DFT results

[ωB97X-D3(BJ)] reactant complex of the gas-phase protolysis Sc(Me-amd)3 + CH3OH → Sc(Me-amd)2(CH3O) + HMe-amd, singlet; HMe-amd: N,N'-dimethylacetamidine, Me-amd: N,N'-dimethylacetamidinate: r_Sc–N (bond cleaved in the reaction) = 2.19 angstrom, Mayer bond index of the Sc-N bond that the reaction cleaves = 0.87, r_H–O (bond cleaved in the reaction) = 1.00 angstrom, Mayer bond index of the H-O bond that the reaction cleaves = 0.87, scandium–oxygen distance for the bond that the reaction forms = 2.30 angstrom, bond order (Mayer) of the Sc–O bond formed on going from reactants to products = 0.37